DFT results

## Ti3PtSe6 [R-3, no. 148]
r2SCAN meta-GGA results
real part of the dielectric function at 633 nm: 2.0
Im(ε) at 633 nm: 13

## PdTeSe [P3m1]
r²SCAN+rVV10 results
imaginary dielectric function ε2 (interband only) at 3 eV: 7.2
imaginary dielectric function ε2 (interband only) at 5 eV: 2.4